Calculated properties

Crystal, Space group, Case, Theory, Result, observed
Rh6 Si4 U1, "P-6m2, #187", -, DFT-r2SCAN, maximum on-site magnetic moment 2.03 μ_B; magnetization 0.16 T; abs((N_↑ − N_↓)/(N_↑ + N_↓)) at EF 8 %; ferromagnetic stabilization energy relative to the lowest competing magnetic order 6 meV per magnetic atom, -
Cs3TlCl4, R3m, -, DFT-HSE06, calculated minimum direct band gap 4.77 eV, -
CrB-type SrSi, "Cmcm, #63", -, r2SCAN with the coupling to phonons, γ (r2SCAN) 1.53 mJ/(mol K²), -
ScHf2Ru3Si3, Ima2, no spin, r2SCAN+rVV10, mean atomic volume 15.4 Å3/atom, -
Cu2 K1 O2 Tl1, "Imm2, #44", -, DFT-HSE06, calculated minimum direct band gap 2.12 eV, -
B4 MgSe, -, -, "r2SCAN, of the electrons alone, at long wavelengths", refractive index (RI) 2.057; linear birefringence 0.024, MgSe (phase not stated): refractive index = 2.48 (at 589 nm)
In2 Li1 Tc1 Ti2, "P4/mmm, #123", -, isotropic Eliashberg theory in PBEsol, isotropic Migdal–Eliashberg critical temperature 2.1 K, -
Mg1 Nb2 O12 W2, "R3, #146", -, DFT-r2SCAN, high-frequency relative permittivity 5.43; minimum optical phonon frequency at q = 0 78 cm-1; max. Gamma-point phonon frequency (incl. LO/TO splitting) 1017 cm-1; mean polar phonon frequency 87 cm-1, -